* Ga(acac)3 adsorbed on α-cristobalite SiO2(101) with 4.9 single silanols per nm², molecular adsorption, coverage 0.61 nm⁻²: r2SCAN+rVV10 deformation energy of the substrate 0.36 eV, adsorbate deformation energy 0.11 eV, interaction energy of adsorbate and substrate frozen in their adsorbed geometries -1.89 eV, ΔE_c,nl on adsorption (nonlocal dispersion term) -0.65 eV